* PbSn [F$\bar{4}$3m, no. 216], neutral tin monovacancy, 32 atoms/cell: DFT-PBE average outward displacement of the defect's nearest neighbors -0.615 Å, maximum displacement of a host atom from its unrelaxed position 0.615 Å
* Ti$_4$AlC$_2$As [P$\bar{6}$m2, no. 187], neutral aluminum monovacancy, 32 atoms/cell: DFT (r2SCAN) average outward displacement of the defect's nearest neighbors 0.012 Å, maximum displacement of a host atom from its unrelaxed position 0.069 Å
* InAlPAs [Cc], neutral As-on-P antisite, 32-atom cell: DFT-PBEsol average outward displacement of the defect's nearest neighbors 0.061 Å, maximum displacement of a host atom from its unrelaxed position 0.073 Å
* Ru2GaAl [P4/mmm], neutral Ru vacancy, 32-atom cell: DFT-PBEsol average outward displacement of the defect's nearest neighbors -0.015 Å, maximum displacement of a host atom from its unrelaxed position 0.025 Å
* RuNiAl2 [Fm-3m], neutral Ru-on-Ni antisite, 32-atom cell: DFT-PBEsol average outward displacement of the defect's nearest neighbors -0.011 Å, maximum displacement of a host atom from its unrelaxed position 0.041 Å
* Mo2S3Se [P-6m2], neutral S vacancy (site 1 of 3), 36-atom cell: rev-vdW-DF2 average outward displacement of the defect's nearest neighbors -0.001 Å, maximum displacement of a host atom from its unrelaxed position 0.084 Å
* KBe$_2$BO$_3$F$_2$ [R32, no. 155], neutral boron monovacancy, 36 atoms/cell: DFT-PBEsol average outward displacement of the defect's nearest neighbors 0.067 Å, maximum displacement of a host atom from its unrelaxed position 0.358 Å
* SrCuSb [P6$_3$/mmc, no. 194], neutral antimony-on-copper antisite defect, 24 atoms/cell: DFT (r2SCAN) average outward displacement of the defect's nearest neighbors 0.337 Å, maximum displacement of a host atom from its unrelaxed position 0.337 Å
* ordered In$_{0.5}$Al$_{0.5}$N [P3m1, no. 156], neutral aluminum-on-indium antisite defect, 36 atoms/cell: DFT-PBEsol average outward displacement of the defect's nearest neighbors -0.197 Å, maximum displacement of a host atom from its unrelaxed position 0.216 Å
* NbSnS$_4$ [P2/m, no. 10], neutral tin monovacancy, 24 atoms/cell: PBE+D3(BJ) average outward displacement of the defect's nearest neighbors -0.020 Å, maximum displacement of a host atom from its unrelaxed position 0.280 Å
* ordered Cd$_{0.5}$Zn$_{0.5}$S [P6$_3$mc, no. 186], neutral cadmium-on-zinc antisite defect, 32 atoms/cell: DFT-PBE average outward displacement of the defect's nearest neighbors 0.137 Å, maximum displacement of a host atom from its unrelaxed position 0.169 Å
* LaSc$_2$BiO$_6$ [R3, no. 146], neutral scandium monovacancy (site 2 of 2), 30 atoms/cell: DFT-PBEsol average outward displacement of the defect's nearest neighbors 0.278 Å, maximum displacement of a host atom from its unrelaxed position 0.498 Å
* Ba2ZrTiO6 [Amm2], neutral Zr-on-Ba antisite, 30-atom cell: DFT-PBEsol average outward displacement of the defect's nearest neighbors -0.046 Å, maximum displacement of a host atom from its unrelaxed position 0.464 Å
* LaYNb$_2$O$_8$ [C2, no. 5], neutral oxygen monovacancy (site 2 of 4), 24 atoms/cell: DFT-PBEsol average outward displacement of the defect's nearest neighbors 0.028 Å, maximum displacement of a host atom from its unrelaxed position 0.183 Å
* WMoAl10 [P312], neutral W-on-Al antisite (site 2 of 5), 36-atom cell: DFT-PBE average outward displacement of the defect's nearest neighbors 0.004 Å, maximum displacement of a host atom from its unrelaxed position 0.047 Å
* BN [P-6m2], neutral N vacancy (site 2 of 2), 48-atom cell: rev-vdW-DF2 average outward displacement of the defect's nearest neighbors -0.106 Å, maximum displacement of a host atom from its unrelaxed position 0.106 Å
* InGa$_4$AlSb$_6$ [R3, no. 146], neutral antimony monovacancy (next to 4 Ga), 24 atoms/cell: DFT-PBEsol average outward displacement of the defect's nearest neighbors -0.295 Å, maximum displacement of a host atom from its unrelaxed position 0.858 Å
* full-Heusler LiPd$_2$Ge, neutral palladium monovacancy, 32 atoms/cell: DFT (r2SCAN) average outward displacement of the defect's nearest neighbors -0.165 Å, maximum displacement of a host atom from its unrelaxed position 0.350 Å
* Pd5TlAs [P4/mmm], neutral Tl vacancy, 28-atom cell: DFT (r2SCAN) average outward displacement of the defect's nearest neighbors -0.044 Å, maximum displacement of a host atom from its unrelaxed position 0.090 Å
* AuBe5-type ZrNi$_5$ [F$\bar{4}$3m, no. 216], neutral nickel monovacancy (16-fold site), 24 atoms/cell: DFT-PBE average outward displacement of the defect's nearest neighbors 0.016 Å, maximum displacement of a host atom from its unrelaxed position 0.030 Å
* InGa2SbBi2 [P3m1], neutral Bi vacancy (next to 3 Ga and 1 In), 24-atom cell: DFT (r2SCAN) average outward displacement of the defect's nearest neighbors -0.202 Å, maximum displacement of a host atom from its unrelaxed position 0.979 Å
* TiTaNbC3 [P3m1], neutral Ti vacancy, 24-atom cell: DFT-PBE average outward displacement of the defect's nearest neighbors 0.056 Å, maximum displacement of a host atom from its unrelaxed position 0.079 Å
* MgCd3HgTe5 [Imm2], neutral Cd vacancy (site 2 of 3), 30-atom cell: DFT-PBE average outward displacement of the defect's nearest neighbors -0.171 Å, maximum displacement of a host atom from its unrelaxed position 0.178 Å
* ordered W$_{0.5}$Mo$_{0.5}$S$_{0.25}$Se$_{1.75}$ [P3m1, no. 156], neutral molybdenum monovacancy (next to 3 S and 3 Se), 36 atoms/cell: PBE+D3(BJ) average outward displacement of the defect's nearest neighbors 0.024 Å, maximum displacement of a host atom from its unrelaxed position 0.168 Å